- TaSn₃Se₈, In_Sn (site 1 of 2) in a sheet, 1 in every 6 substituted: DFT (PBEsol) substitution energy -0.14 eV
- (112̄0)-oriented GaAlSbBi surface [R3m], 9.0 Å thick layer: DFT (PBE) calculated min. direct gap 0.724 eV
- Si₅C₃ [P1], v_C⁰ (site 3 of 3), supercell of 32 atoms, under carbon-rich conditions: DFT-LDA (remark: doubtful: it includes the strain energy of another functional's geometry) ΔE_f 0.57 eV
- ferroelectric LiTaO3 [R3c], (11-20) surface, 5.1 Å film: DFT (PBEsol) electron affinity (EA) 2.46 eV
- Ba₃HfZr₂O₉ [P4/mmm], Sr_Ba (site 1 of 2), 1 in every 6 substituted: DFT (PBE) substitution energy 0.07 eV
- Rb₃Cl₂Br [P6̄m2], S_Br, 1 in every 4 substituted: DFT (PBE) substitution energy 3.10 eV
- ordered InP₀.₇₅As₀.₂₅ [R3m]: DFT (PBE) lattice parameter along the a axis 4.245 Å, cell length c 41.58 Å
- (110)-oriented V₂RuFe surface [P4/mmm], 6.2 Å thick layer: DFT (PBEsol) net magnetization 0.02 μB/atom